Simulation summary

DFT-LDA predicts that cubic CuSn2(111) [Fm-3m, no. 225] (14.8 Å film) (remark: doubtful: it includes the strain energy of another functional's geometry) has a surface energy per unit area of 0.68 J/m2.

GGA-PBEsol predicts that Ba2Cu2HfS5 [C2/m] has a Voigt–Reuss–Hill shear modulus of 34.66 GPa, a Young's modulus E in the Hill approximation of 87.79 GPa, an isotropic Poisson ratio (VRH) of 0.266, a longitudinal sound velocity vl (polycrystalline) of 4.335 km/s, a S-wave velocity of the polycrystalline material of 2.447 km/s and a ΘD (elastic) of 292.6 K.

optB88-vdW predicts that trigonal ordered Ba0.5Ca0.5AuAs(11-20) [P-3m1, no. 164] (11.1 Å film) (remark: doubtful: it includes the strain energy of another functional's geometry) has a surface energy per unit area of 0.86 J/m2.

WC gives the point defect Vac_P (q = 0) (site 1 of 3) in triclinic Ga2Al3N2P3 [P1, no. 1] (30-atom cell) (remark: doubtful: the moment doesn't fit the electron count, so bands are partly filled on this k-mesh) a net spin magnetisation per cell of 0.566 Bohr magnetons and a largest atomic spin magnetic moment of 0.126 Bohr magnetons.